Computed values

Crystal	Space group	Case	Method	Remark	Result
beta-NaBH4	P4_2/nmc	Na-site vacancy, assuming phase equilibrium with the bulk decomposition products	r²SCAN with HSE06 band edges	further charges may be stable	formation energy E_f of the defect with charge +1 for a Fermi level at the top of the valence band 0.77 eV; formation energy E_f of the defect with charge -1 for a Fermi level at the top of the valence band 6.17 eV
BaSiO3	P2_12_12_1	native O interstitial, growth conditions giving the lowest defect formation energy	r²SCAN with HSE06 band edges	-	formation energy E_f of the defect with charge +1 for a Fermi level at the top of the valence band 1.17 eV; formation energy E_f of the defect with charge 0 for a Fermi level at the top of the valence band 2.22 eV; formation energy E_f of the defect with charge -1 for a Fermi level at the top of the valence band 5.18 eV
Ga7BN8	Cm	B antisite on the N site, 4b site (0.08, 0.28, 0.53), under growth conditions most favorable to the defect	r²SCAN with HSE06 band edges	further charges may be stable	formation energy E_f of the defect with charge +2 for a Fermi level at the top of the valence band 1.06 eV; formation energy E_f of the defect with charge +1 for a Fermi level at the top of the valence band 3.00 eV; formation energy E_f of the defect with charge 0 for a Fermi level at the top of the valence band 4.59 eV; formation energy E_f of the defect with charge -1 for a Fermi level at the top of the valence band 6.29 eV; formation energy E_f of the defect with charge -2 for a Fermi level at the top of the valence band 9.14 eV
LiTaO3	Pnma	native Li interstitial, growth conditions giving the lowest defect formation energy	r²SCAN with HSE06 band edges	-	formation energy E_f of the defect with charge +1 for a Fermi level at the top of the valence band -2.66 eV; formation energy E_f of the defect with charge 0 for a Fermi level at the top of the valence band 1.57 eV